Hf2ZrNbO8 (space group P-4m2) was studied in GGA-PBEsol (remark: doubtful), where its density of states within about 0.4 eV of the Fermi energy equals 0.258 states/eV per atom.